Formula & Symmetry & Functional & Result \\
\hline
SnZr2Ba3O9 & P-3m1, No. 164 & GGA-PBEsol & elastic stiffness constant C33 276.9 GPa; elastic stiffness constant C44 101.9 GPa; ν_VRH 0.251; longitudinal sound velocity vl (polycrystalline) 6.606 km/s; aggregate shear-wave velocity VS 3.809 km/s; Debye temperature derived from elastic moduli 517.7 K \\
BaSrPd2As2 & P-3m1 & GGA-PBEsol & elastic stiffness constant C33 86.58 GPa; elastic stiffness constant C44 27.46 GPa; Drude plasma energy ħω_p averaged over directions 4.425 eV; ħω_p,ab 5.332 eV; Drude ħω_p (c-axis component) 1.367 eV; bulk resistivity × MFP, directional mean 15.38 10⁻¹⁶ Ω m² \\
In5PAs2Sb2 & R3m & GGA-PBEsol & elastic stiffness constant C33 95.68 GPa; elastic stiffness constant C44 21.08 GPa; ν_VRH 0.300; hardness (Vickers, empirical estimate) 3.544 GPa; longitudinal sound velocity vl (polycrystalline) 3.862 km/s; aggregate shear-wave velocity VS 2.065 km/s \\
NiZrSi2 & P4/nmm, No. 129 & GGA-PBEsol & elastic stiffness constant C33 194.9 GPa; elastic stiffness constant C44 124.0 GPa; ν_VRH 0.239; longitudinal sound velocity vl (polycrystalline) 6.800 km/s; aggregate shear-wave velocity VS 3.984 km/s; Debye temperature derived from elastic moduli 535.0 K \\